First-principles data

compound	space group	system	functional	remark	result
Ta2N	P-31m	Os diffusing by the vacancy mechanism, Ta-substitutional, in a pair with V_Ta, rich limits at Δμ_i = 0 or zero vacancy formation energy, whichever is reached first, without other compounds	PBEsol on r2SCAN geometries	the same calculation in r2SCAN missed its lab check; diffusion in real samples may be far faster	activation energy of diffusion with equilibrium vacancies (Ta-rich) 5.71 eV; activation energy of diffusion with equilibrium vacancies (N-rich) 4.12 eV
V2N	P-31m	Mo migration by the vacancy mechanism, on V's site, paired with a vacancy of V, rich limits set by the pure elements or spontaneous vacancies, ignoring other compounds	RPBE on r2SCAN geometries	the same calculation in r2SCAN missed its lab check; a lower path may be missing; diffusion in real samples may be far faster	activation energy of diffusion with equilibrium vacancies (V-rich) 4.84 eV; activation energy of diffusion with equilibrium vacancies (N-rich) 3.57 eV
TiSi2	Cmcm	Ca diffusing by the vacancy mechanism, substituting for Si, with an Si vacancy partner, cell setting a < c < b, rich conditions bounded by the elemental phases or by spontaneous vacancy formation, other compounds neglected	RPBE on r2SCAN geometries	the same calculation in r2SCAN missed its lab check; diffusion in real samples may be far faster	activation energy of diffusion with equilibrium vacancies (Ti-rich) 0.39 eV; activation energy of diffusion with equilibrium vacancies (Si-rich) 1.08 eV
TiC	Fm-3m	Cd migration by the vacancy mechanism, on Ti's site, paired with a vacancy of Ti, rich limits set by the pure elements or spontaneous vacancies, ignoring other compounds	RPBE on r2SCAN geometries	the same calculation in r2SCAN missed its lab check; a lower path may be missing; diffusion in real samples may be far faster	activation energy of diffusion with equilibrium vacancies (Ti-rich) 6.00 eV; activation energy of diffusion with equilibrium vacancies (C-rich) 5.50 eV